Computed values

## trigonal YOF, molybdenum interstitial
DD-RSH-CAM results
remark: further charges may be stable
zero-phonon line energy E_ZPL for capture of an electron by the defect with charge +3: 5.11 eV
lattice relaxation energy for electron capture by the +3 charge state: 1.04 eV
average phonon energy ⟨ħω⟩ for electron trapping at a defect of charge +3: 63 meV
lower-bound Huang-Rhys factor for capture of an electron by the defect with charge +3: 16.6
classical activation energy for non-radiative electron capture by a centre of charge +3: 3.97 eV
emission peak energy for radiative electron capture in charge state +3: 4.07 eV

## beta-Si3N4, silicon–nitrogen divacancy
HSE06 results
remark: v_Si(-4) may not be converged; v_Si can rearrange into a lower defect
E_bind (positive means attraction) for n-type limit, EF = Ec: -1.01 eV